According to rev-vdW-DF2, HCOOH(ads) → CHOH(ads) + O(ads) on Ir(111) with 1.9 nm⁻² of preadsorbed hexafluoroacetylacetonate (1.61 nm² cell, hfac: hexafluoroacetylacetonate) (remark: this method missed its lab check on clean surfaces' barriers; any barrier to entering the layer is left out) has an apparent activation energy relative to the gas-phase reactant of 0.18 eV.
At the PBEsol ΔSCF on r²SCAN geometries level, a defect pair of a C atom occupying an O lattice site and a Ca atom occupying an Al lattice site (CO–CaAl) in α-Al2O3 (charge +1, atom: C with 2 O at 1.51 to 1.56 Å, 2 Al at 1.92 to 1.93 Å and 1 Ca at 2.46 Å, part of the defect) (remark: such values missed their lab check; less sure, as charge may have moved towards the hole) shows a ΔEB(C 1s) relative to C_Al (q = +1) of -5.38 eV.
According to DFT-r2SCAN, one impact of a neutral 25 eV Kr atom on bare Mo(110) slab (0 K slab, normal-incidence trajectory whose line lies 0.87 Å from one Mo at the top and 0.84 Å from another Mo 2.1 Å under the top, taken at the projectile's force maximum) (remark: not checked against measurements; one trajectory, not a mean) has a potential energy V (zero for the slab at rest with the projectile far away) of 12.36 eV.
According to rev-vdW-DF2 on r²SCAN+rVV10 geometries, one HCl molecule in amorphous silicon oxyfluoride (SiOF) whose F atomic fraction is 7% (represented by Si36F8O68) (at one cell's bottleneck, in a ring of 10 Si and 10 O atoms, centred 1.74 Å from the nearest atom of the undisturbed glass, closest contact H to O 1.82 Å) (remark: not checked against measurements; the glass is a bond-switching model) has a permeation energy barrier ΔE_perm (top of the easiest pathway through the glass, with the free gas as zero) of 1.11 eV and a migration barrier from the lowest-energy site to the highest saddle point on the most favorable path through the glass of 1.47 eV.
At the HSE06 on r²SCAN geometries level, an In atom (bonded to 5 O; 3.75 Å from the defect) at interstitial H (charge -1; as a hydroxyl; nearest metals Ga at 2.7 Å, Ga at 2.7 Å, In at 2.8 Å, In at 2.8 Å and Ga at 3.2 Å) in amorphous In-Ga oxide (In:Ga = 3:1) (remark: such values missed their lab check, which had only other elements; a learned potential made the glass; metals trap two of the electrons, and in HSE06 such forms are almost never as stable as charge +1; includes a lasting rearrangement of the glass; the sign means little, as η is near 1) shows a C_Q(¹¹⁵In) of 290 MHz.
At the DFT-HSE06 level, a Hf atom occupying an Y lattice site (HfY) in C-type Y2O3 (on Y bonded to 6 O at 2.28 Å on average, magnetization 1 μB per cell at charge 0 and 0 μB per cell at charge -1, not the lowest-energy form at charge -1) (remark: a lower electronic state was found; such energies were too low in their lab check) shows a vertical absorption energy for exciting an electron from the defect at charge -1 to the conduction band of 0.97 eV.
At the RPBE//rev-vdW-DF2 level, the CH–O bond-breaking step HCO* → CH* + O* on Ni-terminated δ-Ni2Si(100) (b < a < c) with 15.3 Si nm⁻² preadsorbed (A = 1.05 nm²) shows a forward barrier Ea,fwd, referenced to the adsorbed reactant of 0.67 eV, a reverse activation energy relative to the separately adsorbed products of 2.48 eV and a change in transition-state energy from the clean surface, with both energies relative to the gas of -0.87 eV.
At the DFT-r2SCAN level, a defect pair of a P atom occupying a Se lattice site and a Re atom occupying a W lattice site (PSe–ReW) in 2H-WSe2 (2H polytype, at the measured lattice, charge 0, atom: P with 1 Re at 2.42 Å and 2 W at 2.43 Å, part of the defect) shows a ground-state Bader charge of P of -0.45 e.